Simulation summary

DFT-r2SCAN run on Cu2Al, (001) film, about 11 Å thick, with In for the outermost Al finished: vacuum work function = 4.2 eV
DFT-HSE06 run on Sc2Cr2CSi2 (space group C2/m), (010) surface, 8.6 Å film finished: DOS near E_F (about ±0.2 eV) = 0.280 states/eV per atom